Calculated properties

HSE06 hybrid DFT predicts that boron-site magnesium adjacent to antisite nitrogen on the boron sublattice in h-BN (at the measured lattice, charge 0, spin 1/2, about C1 symmetry, nucleus: N with 1 N at 1.41 Å and 2 B at 1.46 to 1.54 Å, 1.41 Å from the atom with the most spin) has an isotropic ¹⁴N hfcc of -0.37 MHz, a dipolar hyperfine coupling T of ¹⁴N (A∥ = A_iso + 2T) of 4.14 MHz, a quadrupolar coupling constant CQ for nitrogen-14 of 5.59 MHz, a η of 0.26, an atomic spin population (Voronoi partitioning) of 0.063 electrons and a local p-channel spin population (PAW-sphere projection) of 0.033 electrons.
r2SCAN on HSE06 geometries gives gallium-site manganese adjacent to nitrogen-site sulfur in wurtzite GaN (P6_3mc) (charge 0, spin 5/2, about Cs symmetry, nucleus: N with 3 Ga at 1.91 Å and 1 Mn at 2.03 Å, 2.03 Å from the atom with the most spin) (remark: in a test radical the isotropic part was over 25% off the all-electron value) an isotropic ¹⁴N hfcc of 1.51 MHz and a dipolar hyperfine coupling T of ¹⁴N (A∥ = A_iso + 2T) of 0.27 MHz.